Calculated properties

* Ni₈GaAs₂ (nickel gallium arsenide) (Immm), (123) slab, without spin polarization: PBEsol E_surf 1.6 J m-2
* Ta₅Al₃C (tantalum aluminum carbide) (P6₃/mcm), (101̄0) slab: r2SCAN ΔE_H* (r2SCAN) -0.902 eV
* SrMg₂(PO₄)₂ (P3̄): PBE0 formation energy per atom -2.8 eV/atom
* Li2Ca6Tl (P-62m): r2SCAN formation energy per atom -0.1 eV/atom
* AgZnInS3 (Cm), (010) surface: r2SCAN ionization energy 6.0 eV
* columbite CuNb₂O₆: r²SCAN+U crystallographic density D_x 5.63 g/cm^3, energy relative to competing phases -3 meV/atom; vs observed: CuNb2O6 (phase not stated): density 5.6 g/cm³
* orthorhombic InS: an optimally tuned hybrid (PBE-based) tuned amount of Fock exchange in the short range 23.3 %, mean-square spread of the Wannier orbital chosen for optimal tuning 2.70 Å²
* BaAgZn (P63/mmc), (10-12) surface: r2SCAN electron work function 2.6 eV
* MgGa₂S₄ (magnesium gallium sulfide) (Imma): r2SCAN calculated VBM–CBM gap 1.0 eV
* Pr-Co-Al compound Pr₂Co₂Al (Immm), (013) slab, without spin polarization: PBEsol E_surf 1.2 J m-2
* Sr16RuSi7O32 (P1): r²SCAN0 V/N 14 A^3/atom
* γ-TiCu (102): r2SCAN electron work function 4.2 eV